First-principles data

According to HSE06+D3(BJ)//r²SCAN+rVV10, Zn_6 cluster on monolayer WSe2 (lowest-lying isomer found, unreacted with the support) (remark: the same calculation in r2SCAN+rVV10 missed its lab check; a larger cell may hold a lower, longer shape) has an average adatom–adatom binding energy per atom of the cluster, isolated-adatom reference (positive = attractive) of 0.16 eV, an E_bind per atom, free-atom reference (positive = stable) of 0.59 eV and a reaction energy for dissociation into adsorbed fragments of 4 and 2 atoms of 0.87 eV.